At the r2SCAN level, the (100) facet of tetragonal Ti₃O₄ [I4/mmm] shows a work function of 2.4 eV.
According to r2SCAN+rVV10, the (130) surface of Hg8In [C2/m] has a work function of 4.3 eV.
At the r2SCAN+rVV10 level, the (110) facet of tetragonal CaLa₂Sb₂ [P4/mbm] shows a work function of 3.1 eV.
At the r2SCAN level, the (01-15) surface of TaNb2C2 [R-3m] shows a work function of 4.0 eV.
At the r2SCAN level, the (021) facet of orthorhombic ScNiAl₂ [Cmcm] (without spin polarization) shows a work function of 3.9 eV.
According to r2SCAN, the (011̄5) facet of rhombohedral Sc₄GaS₃ [R3̄m] has a work function of 2.9 eV.
At the r2SCAN level, the (11-20) surface of LaZn5 [P6/mmm] shows a work function of 4.0 eV.
According to r2SCAN+rVV10, the (101̄2) facet of trigonal GeSiTe₃ [P3̄1m] has a work function of 4.8 eV.